DFT results

beta-CdP2 (P43212), S on P's site, site 8b at 0.02 0.02 0.63 by r2SCAN with HSE06 band edges => number of unpaired electrons per defect of charge +1 0.00, number of unpaired electrons per defect of charge 0 1, number of unpaired electrons per defect of charge -1 0.00
MgZnSe2 (P3m1), Mg vacancy by r2SCAN+rVV10 with HSE06 band edges => number of unpaired electrons per defect of charge -1 1, number of unpaired electrons per defect of charge -2 0.00
tetragonal yttrium oxyfluoride, S incorporated on the F sublattice (SF) by r2SCAN with HSE06 band edges => number of unpaired electrons per defect of charge +3 2, number of unpaired electrons per defect of charge +2 1, number of unpaired electrons per defect of charge +1 0.00, number of unpaired electrons per defect of charge -1 0.00
spinel zinc thioaluminate, vacant Zn site (VZn) by r2SCAN with HSE06 band edges => number of unpaired electrons per defect of charge +2 0.00, number of unpaired electrons per defect of charge -1 1, number of unpaired electrons per defect of charge -2 0.00
CaSi(BO₃)₂ (R3̄, no. 148), B antisite on the Si site (BSi) by r2SCAN with HSE06 band edges (remark: further charges may be stable) => number of unpaired electrons per defect of charge +3 0.00, number of unpaired electrons per defect of charge +2 1, number of unpaired electrons per defect of charge +1 0.00, number of unpaired electrons per defect of charge -1 0.00
TaI₂Cl₂ (Immm, no. 71), Se incorporated on the Cl sublattice (SeCl) by r2SCAN+rVV10 with HSE06 band edges => number of unpaired electrons per defect of charge +1 0.00, number of unpaired electrons per defect of charge 0 1, number of unpaired electrons per defect of charge -1 0.00
BaMgO₂ (P4/nmm, no. 129), interstitial Ba (Baᵢ) by r2SCAN with HSE06 band edges (remark: further charges may be stable) => number of unpaired electrons per defect of charge +2 0.00, number of unpaired electrons per defect of charge +1 1
yttrium sulfide (Y₂S₃) (Pnma, no. 62), Mg incorporated on the Y sublattice (MgY), site 4c at 0.01 0.25 0.19 by r2SCAN with HSE06 band edges => number of unpaired electrons per defect of charge +1 0.00, number of unpaired electrons per defect of charge 0 1, number of unpaired electrons per defect of charge -1 0.00